{"compound": "Si(001)-2×1 with all other surface sites capped by H", "system": "band of the Ge-H stretch of GeH bonded to Ge and two Si (one mode per cell) at the reacting site after the step AsH3(g) → AsH2* + H* (at the two atoms of one dimer (bare Ge and bare Ge)), cell area 2.4 nm²", "method": "PBEsol", "remark": "the product may have lower forms", "harmonic frequency [cm-1]": 2007}
{"compound": "β-Si3N4(0001) with 6.0 NH2 and 6.0 NH per nm²", "system": "band of the symmetric N-C stretch of CH3 bonded to N (mixed with the rock of CH3 bonded to N; 2 modes per cell) at the reacting site after the step N-H* + SiMe2(NMe2)2 → N-SiMe(NMe2)2* + CH4, 1.5 nm² cell", "method": "PBEsol", "remark": "such values missed their lab check in r2SCAN+rVV10; the product may have lower forms", "harmonic vibrational frequency (intensity-weighted average) [cm-1]": 982}
{"compound": "monoclinic HfO2", "space_group": "P21/c", "system": "Sn on Hf's site next to interstitial H, charge +1, C1 symmetry, local vibrational mode: the 2nd highest of 2, a bend or wag of H across its bond to O", "method": "r2SCAN", "harmonic vibrational frequency [cm-1]": 986, "ω_harm (¹⁶O→¹⁸O, one O at 0.98 Å from defect H) [cm-1]": 983}
{"compound": "gaseous InHI2⁺", "system": "doublet, cation of: hydridodiiodoindium", "method": "ωB97X-D3(BJ)", "harmonic wave number ν̃ of vibration 1 of 6 in order of increasing energy [cm-1]": 103, "harmonic wave number ν̃ of vibration 2 of 6 in order of increasing energy [cm-1]": 153, "harmonic wave number ν̃ of vibration 3 of 6 in order of increasing energy [cm-1]": 236, "harmonic wave number ν̃ of vibration 4 of 6 in order of increasing energy [cm-1]": 389, "harmonic wave number ν̃ of vibration 5 of 6 in order of increasing energy [cm-1]": 393, "harmonic wave number ν̃ of vibration 6 of 6 in order of increasing energy [cm-1]": 2029}
{"compound": "alpha-quartz silica", "space_group": "No. 154", "system": "C-C pair (C_Si–C_O), charge 0, C1 symmetry, local vibrational mode: the 3rd highest of 3, in a phonon gap", "method": "r2SCAN", "remark": "its lab check passed, but had no case like this", "harmonic vibrational frequency [cm-1]": 938, "harmonic wavenumber for ¹²C → ¹³C isotopic substitution at both C sites of the defect [cm-1]": 926, "ω_harm (¹⁶O→¹⁸O, one O at 1.33 Å from defect C) [cm-1]": 924}
{"compound": "bixbyite indium oxide", "space_group": "No. 206", "system": "P atom occupying an In lattice site, charge +2, C2 symmetry, local vibrational mode: the 2nd highest of 4", "method": "PBEsol at r²SCAN's lattice", "remark": "its lab check passed, but had no case like this", "harmonic vibrational frequency [cm-1]": 863}
{"compound": "Ge(110) covered with hydrogen except at the reacting site", "system": "band of the antisymmetric deformation of SiH3 bonded to Si (2 modes per cell) at the reacting site after the step Si2H6(g) → Si2H5* + H* (at two bonded surface atoms (bare Ge and bare Ge)), cell area 1.4 nm²", "method": "PBEsol", "remark": "the product may have lower forms", "harmonic vibrational frequency (intensity-weighted average) [cm-1]": 879}
{"compound": "4H-SiC", "space_group": "P63mc", "system": "Mg on Si's site next to interstitial H, 4H polytype, charge -1, Cs symmetry, local vibrational mode: the 3rd highest of 3, a bend or wag of H across its bond to C, in a phonon gap", "method": "RPBE at r²SCAN's lattice", "remark": "its lab check passed, but had no case like this", "harmonic vibrational frequency [cm-1]": 702}
{"compound": "monoclinic gallium oxide", "system": "H-Li pair (H_i–Li_Ga), charge -1, at a 4-fold site of Ga, Cs symmetry, local vibrational mode: the 2nd highest of 2, a bend or wag of H across its bond to O", "method": "RPBE at r²SCAN's lattice", "remark": "may lie within the host's longitudinal optical band", "harmonic vibrational frequency [cm-1]": 829}
{"compound": "gaseous Be(OH)", "system": "name: hydroxoberyllium", "method": "ωB97X-D3(BJ)", "harmonic wave number ν̃ of vibration 1 of 3 in order of increasing energy [cm-1]": 378, "harmonic wave number ν̃ of vibration 2 of 3 in order of increasing energy [cm-1]": 1248, "harmonic wave number ν̃ of vibration 3 of 3 in order of increasing energy [cm-1]": 4029}
{"compound": "α-alumina", "system": "H-C pair (H_i–C_Al), charge +2, C1 symmetry, local vibrational mode: the 4th highest of 6, a bend or wag of H across its bond to O", "method": "r2SCAN", "remark": "may depend on the cell's size and k-points", "harmonic vibrational frequency [cm-1]": 1315, "ω_harm (defect H → D) [cm-1]": 966, "ω_harm (¹⁶O→¹⁸O, one O at 1.01 Å from defect H) [cm-1]": 1312}
{"compound": "amorphous InGaZnO4 with 6.9 OH/nm²", "system": "band of the O-H stretch of hydrogen-bonded OH bonded to Ga and In (one mode per cell), cell area 1.2 nm²", "method": "r²SCAN+rVV10", "remark": "such values missed their lab check in r2SCAN+rVV10; one small patch, and a learned potential made the glass", "harmonic frequency [cm-1]": 3367, "harmonic wavenumber ν̃ of the deuterated analogue (D instead of H) [cm-1]": 2456}
{"compound": "Si0.25Ge0.75(001) slab with 2×1 reconstruction and H passivation of the remaining surface sites", "system": "band of the umbrella of SiH3 bonded to Si (2 modes per cell) at the reacting site after the step Si2H6(g) → SiH3* + SiH3* (at the two atoms of one dimer (bare Si and bare Si)), cell area 2.5 nm²", "method": "PBEsol", "remark": "the product may have lower forms", "harmonic vibrational frequency (intensity-weighted average) [cm-1]": 803}
{"compound": "gaseous BH2Br⁻", "system": "doublet, anion of: bromoborane", "method": "ωB97X-D3(BJ)", "harmonic wave number ν̃ of vibration 1 of 6 in order of increasing energy [cm-1]": 464, "harmonic wave number ν̃ of vibration 2 of 6 in order of increasing energy [cm-1]": 639, "harmonic wave number ν̃ of vibration 3 of 6 in order of increasing energy [cm-1]": 784, "harmonic wave number ν̃ of vibration 4 of 6 in order of increasing energy [cm-1]": 1106, "harmonic wave number ν̃ of vibration 5 of 6 in order of increasing energy [cm-1]": 2480, "harmonic wave number ν̃ of vibration 6 of 6 in order of increasing energy [cm-1]": 2582}
{"compound": "gaseous TeI3⁻", "system": "singlet, anion of: tellurium triiodide", "method": "ωB97X-D3(BJ)", "harmonic wave number ν̃ of vibration 1 of 6 in order of increasing energy [cm-1]": 47, "harmonic wave number ν̃ of vibration 2 of 6 in order of increasing energy [cm-1]": 62, "harmonic wave number ν̃ of vibration 3 of 6 in order of increasing energy [cm-1]": 65, "harmonic wave number ν̃ of vibration 4 of 6 in order of increasing energy [cm-1]": 125, "harmonic wave number ν̃ of vibration 5 of 6 in order of increasing energy [cm-1]": 146, "harmonic wave number ν̃ of vibration 6 of 6 in order of increasing energy [cm-1]": 226}
{"compound": "clean Ru(0001)", "system": "band of the C-C stretch of CH bonded to two C and Ru (mixed with the bend of CH bonded to two C and Ru; the 3rd highest in wavenumber of 4 such; one mode per cell) at the reacting site after the step aniline → NHPh* + H* (aniline dissociates at a bond to H), cell area 1.0 nm²", "method": "r²SCAN+rVV10", "remark": "such values missed their lab check in r2SCAN+rVV10; the product may have lower forms", "harmonic frequency [cm-1]": 989, "harmonic wavenumber ν̃ of the deuterated analogue (D instead of H) [cm-1]": 779}